Within GGA-PBE, delta-Ni2Si is found to have an E_f of -0.55 eV atom⁻¹. When it is measured, the formation enthalpy is -34.1 kcal/mol (orthorhombic, 298 K).
tetragonal Mg2CsSi2 in I4/mmm was studied in r²SCAN, where its E_f equals 0.01 eV atom⁻¹.
Within r²SCAN, orthorhombic TaTlB2O6 in Ama2 is found to have an E_f of -2.55 eV atom⁻¹.
Within GGA-PBE, rhombohedral Sn7Pt4Sb6 in R3 is found to have an E_f of -0.34 eV atom⁻¹.
Within r2SCAN+U+rVV10, monoclinic Co2ICl3 in C2 is found to have an E_f of -0.80 eV atom⁻¹.
Within r²SCAN, orthorhombic PdOs5Re4 in Amm2 (NM calculation) is found to have an E_f of -0.05 eV atom⁻¹.
orthorhombic Fe3O4 in Imma was studied in r2SCANh, where its E_f equals -1.75 eV atom⁻¹. Experiment gives Fe3O4 (magnetite, Fd-3m) a formation enthalpy of -1117.1 kJ/mol (298 K).
monoclinic Cs4AsI in P21/m was studied in r²SCAN, where its E_f equals -0.87 eV atom⁻¹.
Within r2SCAN+rVV10, monoclinic TiRbPS5 in C2/m is found to have an E_f of -1.10 eV atom⁻¹.
Within r2SCAN+U, cubic MoNbF6 in Fm-3m is found to have an E_f of -2.86 eV atom⁻¹.
La3Au4Si4 in Pmmn was studied in r²SCAN, where its E_f equals -0.81 eV atom⁻¹.
orthorhombic CrOF in Pmn21 was studied in r2SCAN+U, where its E_f equals -2.62 eV atom⁻¹.